DFT results

We ran PBEsol on Co at the Σ9 symmetric tilt GB in fcc Ir with boundary plane (221) and tilt axis [1-10] (substituting for Ir, 1.13 solute atoms per nm²) and found that its magnetic moment of the Co solute is 1.51 μB.